Calculated properties

When Ti4Zn5Ga2 in #10 is calculated with r²SCAN, the θ_CW is 127 K.
When Pd on Zn's site in Sr2ZnPdO5 in Cmc21 is calculated with r2SCAN with HSE06 band edges, the full width at half maximum of the emission band at 300 K for hole capture at charge 0 is 0.47 eV.
When Ti3Au2Al in #123 is calculated with r²SCAN, the electric field gradient V_zz at Au is -20.5 ×10²¹ V/m², the Au quadrupolar asymmetry parameter η_Q is 0.00, the absolute value of the nuclear quadrupole coupling constant of gold is 271 MHz and the highest nuclear quadrupole resonance frequency of gold is 135 MHz.
We ran r2SCAN + spin-orbit coupling on Pd7Pt3 in C2/m and found that its magnetocrystalline anisotropy K is 3.33 MJ/m³, its E_MCA is 0.31 meV per magnetic atom, its magnetic anisotropy field H_K is 29 T, its κ (magnetic hardness) is 6.98 and its upper limit of the energy product is 17 kJ/m³.
When Ti4CoNi3 in #51 is calculated with r2SCAN + spin-orbit coupling, the local orbital moment on Co for spin quantisation along the c axis is 0.048 μB.
We ran r2SCAN+rVV10 on a NbAs(001) [I4_1md]/YPd3(110) [Pm-3m] stack (remark: the work of separation and contact potential missed their lab checks) and found that its work of interfacial separation is 2.32 J m-2 and its contact potential V_c is -0.01 eV.
We ran r2SCAN+rVV10 on sulfur(VI) oxide in #14 (T = 300 K) and found that its percentage contribution of four-phonon processes to the scattering of heat-carrying phonons is 18 and its 100 × κ_C/(κ_P + κ_C) is 5.
We ran r²SCAN on Y3IrPd2 in #65 and found that its electric field gradient V_zz at Ir is 1.63 ×10²¹ V/m², its Ir quadrupolar asymmetry parameter η_Q is 0.15, its absolute value of the nuclear quadrupole coupling constant of iridium is 32.1 MHz and its highest nuclear quadrupole resonance frequency of iridium is 16.1 MHz.
We ran r²SCAN on the 193Ir Mössbauer effect in Ti3VIr2 in #47 and found that its QS(Ir) is -2.72 mm/s, its electric field gradient V_zz at Ir is -15.8 ×10²¹ V/m² and its Ir quadrupolar asymmetry parameter η_Q is 0.87.
When p-type transport in 57R-carborundum is calculated with HSE06 + spin-orbit coupling, the S at carrier concentration 1e+18 cm⁻³ and T = 900 K is 747 μV K⁻¹, the S at carrier concentration 1e+19 cm⁻³ and T = 900 K is 549 μV K⁻¹, the S at carrier concentration 1e+20 cm⁻³ and T = 900 K is 351 μV K⁻¹ and the S at carrier concentration 1e+21 cm⁻³ and T = 900 K is 163 μV K⁻¹.
When F-43m ZnS(110) on R-3m Bi2Te3(0001) is calculated with r2SCAN+rVV10 with HSE06 band edges, the valence band offset E_v(ZnS) − E_v(Bi2Te3) is -1.13 eV and the conduction band offset E_c(ZnS) − E_c(Bi2Te3) is 2.19 eV.
We ran r2SCAN + spin-orbit coupling on MnTiO4 in I-4m2 and found that its magnetocrystalline anisotropy K is -0.032 MJ/m³ and its E_MCA is -0.013 meV per magnetic atom.
We ran r2SCAN+rVV10 on a 6H SiC(0001)B/GdVO4(110) [I4_1/amd] stack and found that its work of interfacial separation is 1.44 J m-2, its shortest film–substrate distance is 1.65 Å and its interface dipole is 0.01 eV.
When a Sb(0001)/In2O3(0001) (corundum structure) stack is calculated with r2SCAN+rVV10 (remark: this method failed a lab check: a work of adhesion's change between two substrates), the work of separation (WoS) is 0.52 J m-2, the work of adhesion W_ad (at most 2γ_metal) is 0.45 J m-2 and the Young's contact angle is 0 degrees.
When the Bi2SiO5(110) [Cmc2_1]/MgGeAs2(110) [I-42d] heterojunction is calculated with r2SCAN+rVV10 with HSE06 band edges (remark: this method missed its lab check), the conduction band offset E_c(Bi2SiO5) − E_c(MgGeAs2) is -0.56 eV.
When melt-quenched amorphous Al–La–Si–O (26.4 at.% Al, 10.3 at.% La, 2.8 at.% Si and 60.6 at.% O) is calculated with r2SCAN+U with HSE06's shift (remark: a learned potential made the glass), the calculated optical gap E_opt from Tauc extrapolation is 5.964 eV and the refractive index (633 nm) is 1.763.